compound & symmetry & theory & result \\
\hline
SrRhSn & P4/nmm, tetragonal & PBEsol & lowest optical phonon frequency at Γ (imaginary shown as negative) 79.53 cm^-1 \\
Ti3TaC & Pm-3m, cubic & LDA+SOC & average DOS within approximately ±0.2 eV of the Fermi level 0.939 states/eV per atom \\